ordered Hf0.5Zr0.5O2 (Pc), complex formed by a carbon-for-oxygen substitution and a silicon-for-hafnium substitution, polar orthorhombic, layer-by-layer Hf/Zr ordering on (001), defect charge -2, O site (nearest neighbors: 2 Hf at 2.13–2.25 Å, 2 Zr at 2.13–2.26 Å) by r2SCAN (remark: such values missed their lab check) -> O 1s XPS binding energy shift from the pristine host (initial-state approximation, one atom 3.1 Å away from the defect center) -0.34 eV, O 1s XPS binding energy shift from the pristine host (initial-state approximation, one atom 3.2 Å away from the defect center) -0.26 eV, O 1s XPS binding energy shift from the pristine host (initial-state approximation, one atom 3.4 Å away from the defect center) -0.21 eV, O 1s XPS binding energy shift from the pristine host (initial-state approximation, one atom 3.6 Å away from the defect center) -0.43 eV, O 1s XPS binding energy shift from the pristine host (initial-state approximation, one atom 3.9 Å away from the defect center) -0.19 eV
α-quartz SiO2, silicon vacancy, charge state -4 by r2SCAN (remark: such values missed their lab check; an unsure alignment) -> O 1s XPS binding energy shift from the pristine host (initial-state approximation, one atom 3.5 Å away from the defect center) -4.05 eV, O 1s XPS binding energy shift from the pristine host (initial-state approximation, one atom 4.5 Å away from the defect center) -2.86 eV, initial-state O 1s core-level binding-energy shift relative to the perfect crystal (single atom 4.8 Å from the defect center, lower value of the 2 inequivalent sites at that distance) -5.76 eV, initial-state O 1s core-level binding energy shift relative to the pristine crystal for an atom 4.8 Å from the defect center (higher value of 2 inequivalent site types at that distance) -2.57 eV, O 1s XPS binding energy shift from the pristine host (initial-state approximation, one atom 5.7 Å away from the defect center) -3.28 eV, O 1s XPS binding energy shift from the pristine host (initial-state approximation, one atom 5.9 Å away from the defect center) -3.46 eV
baddeleyite-type HfO2, gold-for-hafnium substitution, charge state -1 by r2SCAN (remark: such values missed their lab check) -> mean initial-state O 1s binding energy shift from the pristine crystal for 2 atoms at 2.0 Å from the defect centre, 3rd highest in value of 3 inequivalent sets there 0.48 eV, initial-state O 1s core-level binding energy shift relative to the pristine crystal for an atom 2.0 Å from the defect center (2nd highest value among 3 inequivalent site types at that distance) 0.59 eV, initial-state O 1s core-level binding-energy shift relative to the perfect crystal (single atom 2.0 Å from the defect center, highest value among 3 inequivalent sites at that distance) 0.76 eV, O 1s XPS binding energy shift from the pristine host (initial-state approximation, one atom 2.9 Å away from the defect center) -0.89 eV, O 1s BE shift vs. the defect-free crystal in the initial-state approximation (single atom 3.0 Å from the defect centre, 3rd highest in value of 3 environments at this distance) -0.96 eV, initial-state O 1s core-level binding energy shift relative to the pristine crystal for an atom 3.0 Å from the defect center (2nd highest value among 3 inequivalent site types at that distance) -0.78 eV
alpha-Al2O3 (R-3c), complex formed by a silicon-for-aluminum substitution and an oxygen interstitial, charge state -1 by r2SCAN (remark: such values missed their lab check) -> O 1s XPS binding energy shift from the pristine host (initial-state approximation, one atom 0.5 Å away from the defect center) -1.64 eV, O 1s XPS binding energy shift from the pristine host (initial-state approximation, one atom 1.9 Å away from the defect center) -0.10 eV, O 1s XPS binding energy shift from the pristine host (initial-state approximation, one atom 2.3 Å away from the defect center) -1.73 eV, O 1s XPS binding energy shift from the pristine host (initial-state approximation, one atom 2.7 Å away from the defect center) -1.15 eV, O 1s XPS binding energy shift from the pristine host (initial-state approximation, one atom 3.6 Å away from the defect center) 0.19 eV, O 1s XPS binding energy shift from the pristine host (initial-state approximation, one atom 3.7 Å away from the defect center) 0.01 eV